{"formula": "methylated amorphous SiO2 (a model of SiOCH), with 2.8 Si-CH3 and 1.4 OH per nm²", "case": "reaction O-H* + MoO2Cl2 → O-MoO2Cl* + HCl at a full inhibitor layer of acetic acid (bound by AcOH + OH* → C2H3O2* + H2O; 0.7 per nm²), 1.45 nm² cell, gas at 10 Pa", "xc": "transition-state theory on r2SCAN+rVV10", "remark": "not checked against measurements; one patch of a glass that a learned potential made; the slab may have a lower form; with estimated vibrations", "log10 of the desorption rate constant of the gaseous product in s⁻¹ at 400 °C": 12.9, "log10 of the reaction probability at 400 °C": -8.9}